Computed values

Within DFT-PBEsol, the (0 0 1) facet of BeTl2GeTe4 in I-42m (6.5 Å thick film) is found to have a surface energy per unit area of 0.53 J/m^2. Within DFT-HSE06, the (0 1 0) facet of PtNiGe2 in P21/m (3.6 Å thick film) (remark: doubtful: it includes the strain energy of another functional's geometry) is found to have a surface energy per unit area of 1.15 J/m^2. Within DFT (LDA), the (11-20) surface of Mo2Ru3Ni in P-6m2 (6.8 Å film) (remark: doubtful: it includes the strain energy of another functional's geometry) is found to have a surface energy per unit area of 3.22 J/m^2. The (1 1 0) facet of Ti3WNi2 in P4/mmm (8.7 Å thick film) was studied in SOGGA (remark: doubtful: it includes the strain energy of another functional's geometry), where its surface energy per unit area equals 2.43 J/m^2. The (11-20) facet of CoPt2Ni3 in P3m1 (6.6 Å thick film) was studied in DFT-HSE06 (remark: doubtful: it includes the strain energy of another functional's geometry), where its surface energy per unit area equals 1.91 J/m^2. The (11-20) surface of Ti4AlGeN2 in P-6m2 (4.5 Å film) was studied in DFT-PBEsol, where its surface energy per unit area equals 2.31 J/m^2. Within HISS, the (1 1 0) facet of LiTaIrAl in F-43m (19.4 Å thick film) (remark: doubtful: it includes the strain energy of another functional's geometry) is found to have a surface energy per unit area of 2.81 J/m^2. The (1 0 0) facet of Hf3C2O in C2/m (9.7 Å thick film) was studied in DFT-PBEsol, where its surface energy per unit area equals 2.73 J/m^2. The (110) surface of Sc2RuIn in P4/mmm (9.2 Å film) was studied in DFT-r2SCAN, where its surface energy per unit area equals 1.59 J/m^2. The (0 1 0) facet of Ca2CdAsBi in Cmc21 (8.1 Å thick film) was studied in DFT-HSE06, where its surface energy per unit area equals 0.70 J/m^2. Within r2SCAN+SOC, the (0 1 0) facet of ScTa2Ru in Immm (6.7 Å thick film) (remark: doubtful: it includes the strain energy of another functional's geometry) is found to have a surface energy per unit area of 2.31 J/m^2. Within HISS, the (11-20) surface of Pd2Cu7 in P-31m (4.5 Å film) (remark: doubtful: it includes the strain energy of another functional's geometry) is found to have a surface energy per unit area of 1.45 J/m^2. Within DFT-HSE06, the (0 1 0) facet of W2CoNi in C2/m (6.9 Å thick film) (remark: doubtful: it includes the strain energy of another functional's geometry) is found to have a surface energy per unit area of 1.70 J/m^2. The (11-20) facet of BaPd2Ga in R-3m (13.1 Å thick film) was studied in SOGGA (remark: doubtful: it includes the strain energy of another functional's geometry), where its surface energy per unit area equals 1.00 J/m^2. The (1 0 0) facet of Sr3PdP4 in Immm (11.5 Å thick film) was studied in HISS (remark: doubtful: it includes the strain energy of another functional's geometry), where its surface energy per unit area equals 1.13 J/m^2. Within DFT-PBEsol, the (0 1 0) facet of La6CuSe5 in C2/m (12.7 Å thick film) is found to have a surface energy per unit area of 0.98 J/m^2. The (11-20) facet of CaZnGe in P-6m2 (6.3 Å thick film) was studied in DFT (LDA) (remark: doubtful: it includes the strain energy of another functional's geometry), where its surface energy per unit area equals 1.40 J/m^2. Within vdW-DF3-opt2, the (1 1 0) facet of Ag4CuZn5 in P4/mmm (8.4 Å thick film) (remark: doubtful: it includes the strain energy of another functional's geometry) is found to have a surface energy per unit area of 1.13 J/m^2. The (0 0 1) facet of CaGa2Al in Pnma (11.2 Å thick film) was studied in DFT-PBEsol, where its surface energy per unit area equals 0.94 J/m^2. Within r2SCAN+rVV10, the (10-10) facet of CsMnBr3 in P63/mmc (13.1 Å thick film) (remark: not the ground state; doubtful: it includes the strain energy of another functional's geometry) is found to have a surface energy per unit area of 0.18 J/m^2. Within MACE-MPA-0 (machine-learned potential), the (10-11) facet of μ-phase Ta6Ni7 (8.2 Å thick film) is found to have a surface energy per unit area of 2.72 J/m^2. Within SevenNet-0 (machine-learned potential), the (1 1 1) facet of L1₂-ordered Pd3Ag (4.5 Å thick film) is found to have a surface energy per unit area of 1.20 J/m^2. The (0 0 1) facet of TiTa2W4 in C2/m (7.1 Å thick film) was studied in EAM (force field), where its surface energy per unit area equals 3.07 J/m^2. The (1 1 0) facet of Y5Cu4Al in P4/mmm (9.7 Å thick film) was studied in DFT-HSE06 (remark: doubtful: it includes the strain energy of another functional's geometry), where its surface energy per unit area equals 1.16 J/m^2. The (0 1 0) facet of Au2AgIn2 in Pmmn (9.3 Å thick film) was studied in DFT-HSE06 (remark: doubtful: it includes the strain energy of another functional's geometry), where its surface energy per unit area equals 0.68 J/m^2. Within DFT-r2SCAN, the (110) surface of Pt3Au in P4/mmm (5.9 Å film) is found to have a surface energy per unit area of 1.81 J/m^2. The (110) surface of YB6 in Pm-3m (11.5 Å film) was studied in MACE-MPA-0 (machine-learned potential), where its surface energy per unit area equals 2.13 J/m^2. The (0 1 0) facet of Y2Fe2CSn2 in C2/m (4.1 Å thick film) was studied in DFT-r2SCAN, where its surface energy per unit area equals 1.52 J/m^2. Within DFT-HSE06, the (1 0 0) facet of Ba2MgS2I2 in I4/mmm (7.4 Å thick film) is found to have a surface energy per unit area of 0.44 J/m^2. Within DFT-PBEsol, the (010) surface of TiW in Cmme (9.1 Å film) is found to have a surface energy per unit area of 2.64 J/m^2. Within MACE-MPA-0 (machine-learned potential), the (11-20) facet of BaLa2Co in P-3m1 (4.1 Å thick film) is found to have a surface energy per unit area of 0.57 J/m^2. The (010) surface of BaAuBiSe3 in P21/m (6.4 Å film) was studied in WC (remark: doubtful: it includes the strain energy of another functional's geometry), where its surface energy per unit area equals 0.57 J/m^2.